Calculated properties

tetragonal Fe₉Co₂Pt (P4/mmm) by HSEsol → density of states within about 0.4 eV of the Fermi level 0.309 states/eV per atom, spin polarisation near the Fermi level -29.09 %, largest spin moment on one atom 3.153 μB
monoclinic PtTi (C2/m) by LDA (VWN) → density of states within about 0.4 eV of the Fermi level 1.046 states/eV per atom
orthorhombic CsNpCuS₃ (Cmcm), under uniaxial strain of +2% in the [010] direction by DFT (PBEsol) → density of states within about 0.4 eV of the Fermi level 0.996 states/eV per atom, spin polarisation near the Fermi level 99.99 %, largest spin moment on one atom 2.921 μB, energy relative to the unstrained cell 1.214 meV/atom, uniaxial stress, positive in tension 0.810 GPa
Sc2Ni9Ga (P4/mmm), +2.4% biaxial strain in the (001) plane, other dimensions held by DFT (PBEsol) (remark: doubtful: the run may have ended in a false, metastable or unconverged electronic or spin state) → density of states within about 0.4 eV of the Fermi level 1.148 states/eV per atom, largest spin moment on one atom 0.000 μB, energy relative to the unstrained cell 16.35 meV/atom, mean in-plane stress, positive in tension 7.972 GPa
rhombohedral Cr₂TaNbC₄ (R3m), R3m ordering, 30% unlike pairs by DFT (PBEsol) → density of states within about 0.4 eV of the Fermi level 0.601 states/eV per atom, spin polarisation near the Fermi level 33.22 %, largest spin moment on one atom 1.445 μB, energy relative to the R-3m order with 40% unlike pairs 4.199 meV/atom
orthorhombic Fe₃PtPdNi₇ (Pmmm), shear strain of +1.8% between the [010] and [001] directions by BEEF-vdW → density of states within about 0.4 eV of the Fermi level 0.941 states/eV per atom, spin polarisation near the Fermi level -64.27 %, largest spin moment on one atom 2.985 μB
FeCu12In3 (P4/mmm), +4.5% uniaxial strain along [100] by HSE12s → density of states within about 0.4 eV of the Fermi level 0.233 states/eV per atom, spin polarisation near the Fermi level -8.58 %, largest spin moment on one atom 3.564 μB
tetragonal Ni₃Au₄ (I4/mmm), AFM stacking of FM (100) layers by DFT (PBEsol) → density of states within about 0.4 eV of the Fermi level 1.318 states/eV per atom, largest spin moment on one atom 0.000 μB, energy relative to the ferromagnetic start 9.74 meV per Ni atom